DFT results

BaHOBr (P63mc, No. 186) by hybrid DFT (HSE06) -> theoretical min. direct gap 5.810 eV
Rb2TiBr6 (I4/m, No. 87), lattice parameters set to Rb2ZrBr6 values by B1WC -> theoretical min. direct gap 2.658 eV
beta-Ga2O3 (C2/m, No. 12), (001) in-plane biaxial strain of -4.5% by PBEsol+D3(BJ) -> theoretical min. direct gap 2.598 eV; vs experiment: unstrained Ga2O3 (β, C2/m): smallest direct gap = 4.9 eV (ARPES)
Pb2Hg3Te5 (I-4m2, No. 119) by evGW0@r2SCAN -> theoretical min. direct gap 1.065 eV